Calculated properties

Task: estimate the r²SCAN result for a (001)-oriented surface of orthorhombic CuAl4 (Immm) (thickness t = 21.1 Å) (remark: doubtful: it includes the strain energy of another functional's geometry).
Answer: surface energy γ 0.94 J m⁻²

Q: What does LDA give for a (001)-oriented surface of orthorhombic Cs3HF2 (Immm) (thickness t = 19.2 Å)?
A: The surface energy γ is 0.43 J m⁻².

Q: What does PET-OMAD-S (machine-learned potential) give for a (11-20)-oriented surface of trigonal Si2CGe (P3m1) (thickness t = 8.6 Å)?
A: The surface energy γ is 0.50 J m⁻².

Q: What does r²SCAN give for the (100) surface of Mg3Zn2O5 (C2/m) (17.3 Å film)?
A: The surface energy γ is 2.86 J m⁻².

Q: What does GGA-PBE give for a (100)-oriented surface of epsilon-Au3In (thickness t = 4.7 Å) (remark: doubtful: it includes the strain energy of another functional's geometry)?
A: The surface energy γ is 0.44 J m⁻².

Q: What does GGA-PBEsol give for the (110) surface of VTaC2 (P4/mmm) (8.6 Å film)?
A: The surface energy γ is 1.61 J m⁻².

Q: What does PET-MAD-S 1.6 (machine-learned potential) give for a (11-20)-oriented surface of rhombohedral ordered Sn0.5Ge0.5S0.5Te0.5 (R3m) (thickness t = 4.2 Å)?
A: The surface energy γ is 0.21 J m⁻².

Q: What does GGA-PBEsol give for a (100)-oriented surface of monoclinic Li3AlGa2O6 (C2/m) (thickness t = 4.2 Å)?
A: The surface energy γ is 2.34 J m⁻².